DFT results

ZnSnGe₂O₇ in #5 by hybrid DFT (HSE06) → calculated largest gap near EF 4.136 eV, calculated electronic gap between occupied and empty levels 4.136 eV